We ran GGA-PBEsol on Mg2Si2Zn (P2/c) and found that its average Si-site bond length (9 nearest neighbors) is 2.800 Å. We ran GGA-PBEsol on CGeOSn (R3m) and found that its E_f is 0.0 eV per atom. When C2SiSn (P3m1) is calculated with GGA-PBEsol, the CBM effective mass is 0.42 m₀. When a sheet of WMoS2Te2 is calculated with HSE06@PBE, the calculated lowest direct bandgap is 1.695 eV.